{"compound": "borophosphosilicate glass (BPSG) with 3 B and 2 P atoms per 14 Si atoms (Si28B6P4O75 cell)", "system": "reaction Si-O + H2 → Si-H + H-O of one molecule with one Si-O bond, attack on the Si of an SiO4 unit at one 1.6 Å bond chosen for a low saddle point, leaving O shared by 2 Si with a bridging angle of 149°", "method": "rev-vdW-DF2 on r2SCAN+rVV10 geometries", "remark": "the same calculation in r2SCAN+rVV10 missed its lab check on reaction energies; the glass is a bond-switching model", "product-state energy with the free molecule plus empty glass as the zero of energy (negative = more stable) [eV]": 0.93}